Ca2F6Mg in I4/mmm, tetragonal
functional: OFR2
hole effective mass (harmonic mean over directions): 2.799 m₀

Rh3Sb in Pm-3m, cubic
functional: PET-OMat-S (machine-learned potential)
remark: without LO-TO splitting
ω_max(Γ): 216 cm^-1

O4Sr3Zn in Cmmm, orthorhombic
functional: DFT (PBEsol)
lowest Γ-point phonon frequency excluding acoustic modes (imaginary reported as negative): -86.52 cm^-1
ε∞ (isotropic average): 4.452
zero-frequency electronic refractive index (directional average): 2.110

Ca2Pt3Rh in R-3m, rhombohedral, sheared by +2.25% between the [1-100] and [0001] axes
functional: r2SCAN+rVV10
electronic density of states near the Fermi level (within about 0.2 eV): 0.384 states/eV per atom

ordered Si0.5Ge0.125Sn0.375 in Cmm2, orthorhombic
functional: PET-MAD-S 1.6 (machine-learned potential)
θD^el: 316.8 K

C6HfNb3Ta2 in P3m1, trigonal, in the Ta2Nb3VC6 lattice
functional: DFT (r2SCAN)
average nearest-neighbor distance ⟨dNN⟩: 2.206 Å
⟨dNN⟩ (Hf site, 6-fold coordination): 2.250 Å

InScSe3 in P2_1/m, monoclinic
functional: WC
remark: doubtful: it includes the strain energy of another functional's geometry
heat of formation: -1.09 eV atom⁻¹

ordered WS1.25Se0.75 in P3m1, trigonal
functional: CHGNet 0.3.0+D3(BJ) (machine-learned potential)
remark: without LO-TO splitting
ω_max(Γ): 424 cm^-1

C4GeSi3Ta2 in I-4m2, tetragonal
functional: PET-OMat-S (machine-learned potential)
volume: 13.8 A^3/atom

CoCu4Mg2Pt in I4/mmm, tetragonal
functional: DFT (PBEsol)
remark: not the ground state
electronic density of states near the Fermi level (within about 0.2 eV): 0.507 states/eV per atom
near-EF spin polarization: -57.22 %
shear modulus (VRH average): 62.63 GPa
E_VRH: 163.2 GPa
elastic tensor component C11: 221.3 GPa
elastic tensor component C12: 63.90 GPa

ordered MgSe0.5Te0.5 in R-3m, rhombohedral, uniaxial [1-100] strain of +1%, laterally clamped
functional: hybrid DFT (HSE06)
lowest Γ-point phonon frequency excluding acoustic modes (imaginary reported as negative): 69.78 cm^-1

CSc6Sn2 in Fm-3m, cubic, in the Sc6Sn2O lattice
functional: LAK
electronic density of states near the Fermi level (within about 0.2 eV): 1.059 states/eV per atom